1. intermetallic Mn<sub>4</sub>Fe<sub>3</sub>Ga<sub>2</sub> (P-1, #2): r2SCAN mean formation energy of a set of vacancies 1.42 eV